Formula  Space group  System  Theory  E_vac − E_F [eV]
Mo5Pt4  I4/mmm  (110) surface, 11.8 Å film  LDA  4.5